Simulation summary

Formula & Symmetry & Case & Method & IP [eV] \\
\hline
Pb$_{2}$CdS$_{3}$(001) slab & Immm & 18.2 Å thick & hybrid DFT (HSE06) & 4.62 \\